{"compound": "Hf2Ti2SnS10", "space_group": "C2/m", "system": "nanosheet, layer number N = 1", "method": "rev-vdW-DF2", "computed smallest valence-to-conduction band gap at the same k-point [eV]": 0.825}
{"compound": "SrPb3S4", "space_group": "Cmmm", "system": "Sb substituting for S (next to 5 Pb and 1 Sr), 1 of 16 replaced", "method": "GGA-PBEsol", "remark": "doubtful", "net spin magnetic moment per cell [μ_B]": 0.393, "largest atomic spin magnetic moment [μ_B]": 0.112}
{"compound": "V3C2", "space_group": "Cmcm", "method": "LDA", "D(E) averaged from about 0.4 eV below to about 0.4 eV above EF [states/eV per atom]": 0.513}
{"compound": "CaCu2Al(10-10) surface", "space_group": "R-3m", "system": "12.1 Å thick film", "method": "vdW-DF-C09", "remark": "doubtful: it includes the strain energy of another functional's geometry", "E_surf [J m-2]": 1.61}
{"compound": "TaW3Se8", "space_group": "Pmm2", "method": "LDA", "D(E) averaged from about 0.4 eV below to about 0.4 eV above EF [states/eV per atom]": 0.290}
{"compound": "BaAl2S4(100) surface", "space_group": "P4/nbm", "system": "11.5 Å thick film", "method": "HSE", "CBM depth below vacuum [eV]": 2.39}
{"compound": "AgAu3Hg4Se2S2", "space_group": "P1", "method": "HSE", "computed bandgap [eV]": 1.06}
{"compound": "Ir3Si2", "space_group": "P-3m1", "system": "Mn substituting for Ir (11-fold site), 1 in 18", "method": "LDA", "remark": "doubtful: it includes the strain energy of another functional's geometry", "energy of substitution [eV]": 1.38}